{"formula": "gas-phase reaction Hf(N(CH3)2)3Cp + Si(OH)(NH2)3 → Hf(OSi(NH2)3)(N(CH3)2)3 + CpH", "case": "second reactant: a molecular model of a silanol on nitride; surface modeled: silicon nitride", "xc": "ωB97M-V//ωB97X-D3(BJ)", "remark": "not checked against measurements; the new group bends back onto the metal, which a surface may not allow", "298 K reaction enthalpy [kJ/mol]": -14.7, "ΔGr at 1 bar and 100 °C [kJ/mol]": -10.4, "ΔGr at 1 bar and 200 °C [kJ/mol]": -8.4, "ΔGr at 1 bar and 300 °C [kJ/mol]": -6.0, "ΔGr at 1 bar and 400 °C [kJ/mol]": -3.5}
{"formula": "InGaZnO4 in a low-density amorphous state at 5.24 g/cm³", "case": "Zn atom (bonded to 4 O at 1.86 to 2.17 Å), no defects, quench #2", "xc": "DFT-r2SCAN", "remark": "such values missed their lab check; a learned potential made the glass", "QCC C_Q for Zn-67 [MHz]": -38.7, "EFG asymmetry parameter η": 0.36}
{"formula": "pseudomorphic Au overlayer on Al(110)", "xc": "r2SCAN+rVV10", "remark": "this method missed its lab check on wetting", "incremental formation energy per atom of layer 1 vs. unstrained bulk metal (negative values indicate wetting) [eV]": -0.64, "per-atom energy of added monolayer 2 with the unstrained bulk metal as zero [eV]": 0.25, "per-atom energy of added monolayer 3 with the unstrained bulk metal as zero [eV]": 0.02, "difference in surface energy between the 1 ML-covered and clean substrate, film atoms referenced to the bulk metal [J/m^2]": -0.92, "energy released per atom on forming the first monolayer from free gas-phase atoms (positive if exothermic) [eV]": 4.46, "energy per atom to bury the first monolayer beneath the top substrate layer [eV]": 0.16}
{"formula": "MeCHO adsorbed on amorphous SiO2 with 2.1 OSiMe3 and 2.1 OH per nm²", "case": "coverage 0.69 per nm², reacted: C3H7O (with CH3 from the surface, on Si)", "xc": "RPBE-D3//r2SCAN+rVV10", "remark": "not checked against measurements; one small patch, and a learned potential made the glass; the surface is metastable, as it has a lower form; other products may be lower", "reactive adsorption energy relative to the gas-phase molecule (negative = exothermic) [eV]": -1.52}
{"formula": "hydroxylated α-Al2O3(0001) surface with 15.3 bridging OH groups per nm²", "case": "surface O atom (bonded to H and 2 Al, and to Hf of the adsorbate; donating an H bond to O; level with the adsorbate-free surface's top heavy atom) beside the adsorbed product of the step O-H* + O-HfCl3* → (O)2HfCl2* + HCl (earlier: HfCl4 binds at O-H and loses Cl as HCl), at a coverage of 0.73/nm²", "xc": "PBEsol ΔSCF on r2SCAN+rVV10 geometries", "remark": "its lab check passed, but had no case like this; the product may have lower forms", "O 1s core ionization energy (relative to the vacuum level of the surface with no adsorbate, calibrated using one experimental peak) [eV]": 535.68, "O 1s binding energy shift relative to the substrate peak [eV]": 1.34}
{"formula": "L21 Cu2ZrAl", "case": "orientation-averaged, single crystal, diffuse surface scattering (p = 0)", "xc": "RPBE + a Boltzmann size-effect model", "remark": "not checked against measurements; its bulk resistivity comes from a calculation that missed its lab check", "thin-film resistivity at 295 K and 5 nm thickness [μΩ cm]": 30.0, "thin-film resistivity at 295 K and 10 nm thickness [μΩ cm]": 23.7, "thin-film resistivity at 295 K and 20 nm thickness [μΩ cm]": 20.5, "thin-film resistivity at 295 K and 50 nm thickness [μΩ cm]": 18.7}
{"formula": "gaseous Rh(allyl)(CO)2", "xc": "ωB97M-V//PBE0-D3(BJ)", "multiplicity of the most stable spin state": 1}
{"formula": "the gas-phase dissociative electron attachment e⁻ + ReO2F → ReO2 + F⁻", "xc": "B2GP-PLYP-D3(BJ)//ωB97X-D3(BJ)", "remark": "not checked against measurements", "thermodynamic threshold energy at 0 K [eV]": 2.79}
{"formula": "a-InGaZnO (In:Ga:Zn = 2:1:1)", "case": "O atom (bonded to 1 In, 1 Ga and 1 Zn at 1.86 to 2.14 Å), no defects, quench #6", "xc": "DFT-r2SCAN", "remark": "such values missed their lab check; a learned potential made the glass; the sign means little, as η is near 1", "¹⁷O quadrupole coupling constant (C_Q) [MHz]": 4.81, "EFG asymmetry parameter η": 0.93}
{"formula": "cubic Nb3Al2N", "sg": "P4132, No. 213", "case": "r2SCAN-relaxed structure", "xc": "HSE06 + Boltzmann transport with a constant mean free path", "remark": "not checked against measurements", "transverse orbital magnetoresistance Δρ/ρ at Bλ = 100 T nm (averaged over three axes) [%]": 6.8, "transverse orbital magnetoresistance Δρ/ρ at Bλ = 1000 T nm (averaged over three axes) [%]": 160, "orbital Δρ∥/ρ0 averaged over three axes at Bℓ = 100 T·nm [%]": 3.1, "orbital Δρ∥/ρ0 averaged over three axes at Bℓ = 1000 T·nm [%]": 38}
{"formula": "gaseous Co(nacnac)2", "case": "nacnac: N,N'-dimethyl-2,4-pentanediiminato", "xc": "r2SCAN-D4//PBE0-D3(BJ)", "relative energy of the broken-symmetry doublet (quartet = 0) [kJ/mol]": 33.1}
{"formula": "β-Si3N4(0001) surface with 6.0 NH2 and 6.0 NH groups per nm²", "case": "C atom (in C4H12NSi; bonded to 3 H and Si; one of 2 alike) of the adsorbed product of the step N-H* + SiMe2(NMe2)2 → N-SiMe2(NMe2)* + HNMe2, at a coverage of 0.67/nm²", "xc": "PBEsol ΔSCF on r2SCAN+rVV10 geometries", "remark": "not checked against measurements; the product may have lower forms", "ΔBE(C 1s) relative to C bonded to 3 H and 1 Si in Me2Si(NMe2)2(g) [eV]": -1.31}
{"formula": "orthorhombic NiSi", "sg": "Pnma, No. 62", "case": "self-supporting film (orientation (010), thickness 0.67 nm), slab of 4 atomic layers, ordered H adlayer (3.5 atoms/nm²) on the top surface, 300 K, transport along [100]", "xc": "RPBE on rescaled r2SCAN geometries", "remark": "not checked against measurements", "ballistic-limit G/W (chemical potential shift Δμ = -0.2 eV) [G₀/nm]": 3.60, "ballistic-limit G/W (chemical potential shift Δμ = -0.1 eV) [G₀/nm]": 3.85, "ballistic-limit G/W (chemical potential shift Δμ = +0.1 eV) [G₀/nm]": 4.23, "ballistic-limit G/W (chemical potential shift Δμ = +0.2 eV) [G₀/nm]": 4.94}
{"formula": "isolated neutral Na–Ir atom pair", "case": "lowest-energy electronic state found", "xc": "scalar-relativistic r2SCAN", "energy of the next electron configuration found above the lowest at 1.8 Å separation [eV]": 0.82, "energy of the next electron configuration found above the lowest at 2 Å separation [eV]": 0.44, "energy of the next electron configuration found above the lowest at 2.2 Å separation [eV]": 0.23}
{"formula": "aqueous reaction between HF and SiH3-Br that breaks the Si–Br bond", "case": "microsolvated by 3 extra waters, 1 mol/L etchant, associative route", "xc": "ωB97M-V/SMD//B3LYP-D4", "remark": "this method missed its lab check", "gas-phase electronic energy term in the Gibbs free energy barrier ΔG‡ at 25 °C [kJ/mol]": -2.6, "continuum solvation correction ΔΔG_solv to the free-energy barrier at 25 °C [kJ/mol]": -13.0, "vibrational zero-point term in the activation Gibbs energy at T = 25 °C [kJ/mol]": 1.0, "thermal enthalpy term in the activation free energy at 25 °C [kJ/mol]": 1.8, "entropic barrier −TΔS‡ at 25 °C [kJ/mol]": 38.6}
{"formula": "gaseous Ni(CO)3(NCMe)", "case": "name: (acetonitrile)tricarbonylnickel", "xc": "ωB97M-V//ωB97X-D3(BJ)", "remark": "not checked against measurements; the double hybrid and the other functionals disagree", "vertical ionization energy [eV]": 7.09, "adiabatic electron affinity for forming the anion as weakly bound fragments [eV]": 0.80}
{"formula": "4H-SiC", "sg": "P63mc, No. 186", "case": "B in an interstitial position, 4H polytype, charge +2, spin 1/2, about C3v symmetry, nucleus: Si with 4 C at 1.87 to 2.02 Å, 3.67 Å from the atom with the most spin, mean of 3 alike", "xc": "PBEsol on HSE06 geometries", "remark": "the isotropic part lacks core polarization", "Fermi-contact hyperfine coupling a for silicon-29 [MHz]": -24.1, "²⁹Si dipolar hyperfine coupling T (A∥ = a_iso + 2T) [MHz]": -2.37}
{"formula": "the reaction CHCHCO* → CCHCO* + H* on Rh(111)", "xc": "harmonic transition-state theory on optB88-vdW//rev-vdW-DF2", "remark": "the same calculation in rev-vdW-DF2 missed its lab check on barriers", "lg(k_fwd/s⁻¹) at 200 °C": 7.9, "lg(k_fwd/s⁻¹) at 300 °C": 8.8, "lg(k_fwd/s⁻¹) at 400 °C": 9.5, "log10 of the reverse rate constant in s⁻¹ at 300 °C, per site at unit coverages": 8.4}
{"formula": "cleavage of the Al(OH)–H bond in gas-phase AlH(OH)", "xc": "PBE0-D3(BJ)//ωB97X-D3(BJ)", "remark": "not checked against measurements", "energy required to break the bond at T = 0 K [eV]": 1.51}
{"formula": "the gas-phase ion-pair formation e⁻ + Sn(OAc)2 → Sn(OAc)⁺ + OAc⁻ + e⁻", "xc": "PBE0-D3(BJ)//ωB97X-D3(BJ)", "remark": "not checked against measurements", "thermodynamic threshold energy at 0 K [eV]": 7.56}
{"formula": "reaction Ru(cyclo[C(CH2CH2)CHCHCHCH])(dmpd)* → Ru(dmpd)* + cyclo[C(CH2CH2)CHCHCHCH]* on Ru(10-11)", "case": "dmpd: 2,4-dimethylpentadienyl", "xc": "rev-vdW-DF2", "remark": "this method missed its lab check", "Ea from the adsorbed reactant [eV]": 0.27}
{"formula": "wurtzite-structure AlN with an overall cation-site Y fraction of 16.7% and the dopants placed only in every other basal plane", "case": "relaxed lattice, Al40Y8N48 simulation cell, single ferroelectric domain", "xc": "DFT-HSE06", "remark": "not checked against measurements", "piezoelectric coefficient e33 [C/m²]": 1.63, "piezoelectric coefficient e31 [C/m²]": -0.59, "piezoelectric coefficient e15 [C/m²]": -0.40, "e31,f [C/m²]": -1.24}
{"formula": "interstitial hydrogen near the interface between amorphous HfO2 and the underlying amorphous InGaZn4O7", "case": "on the a-HfO2 side, 2.7 Å from interface 1, bonds: 1 O at charge +1, 1 Ga and 1 Zn at charge -1", "xc": "DFT-HSE06", "remark": "one site in one model; its depth differs with its charge", "spin-only total magnetic moment of the supercell, charge state -1 [μB]": 0.00, "d_min of the H atom (bond to Zn, q = -1) [Å]": 1.646, "IAO charge of the H atom, charge state -1 [e]": -0.39}
{"formula": "hexagonal CdS", "sg": "P63mc, No. 186", "case": "(0001) I1 intrinsic stacking fault, 2% biaxial compressive strain in the plane", "xc": "DFT-r2SCAN", "expansion normal to the fault plane [Å]": 0.003, "electron potential-energy step across the fault, towards the cation face [eV]": -0.025}